Computed values

According to HSE06 (partly with r2SCAN force constants) + T-matrix and Boltzmann transport, a La substitutional on B in zinc-blende boron phosphide (space group F-43m) (charge +1, 1 unpaired electron, La relaxed off the site, no free-carrier scattering, 1e20 defects/cm³) (remark: the same calculation in r2SCAN missed its lab check on dopants that give free carriers; leaves out scattering by the defect's spin or reorientation; rough, as its electronic state depends on the k-points) has an average rate of phonon scattering by defects at 1.5 THz from bond-stiffness changes alone of 0.51 ns⁻¹, an average rate of phonon scattering by defects at 2 THz from bond-stiffness changes alone of 2.0 ns⁻¹, an average rate of phonon scattering by defects at 3 THz from bond-stiffness changes alone of 31 ns⁻¹, an average rate of phonon scattering by defects at 4 THz from bond-stiffness changes alone of 340 ns⁻¹, an average rate of phonon scattering by defects at 6 THz from bond-stiffness changes alone of 150 ns⁻¹ and an average rate of phonon scattering by defects at 8 THz from bond-stiffness changes alone of 170 ns⁻¹.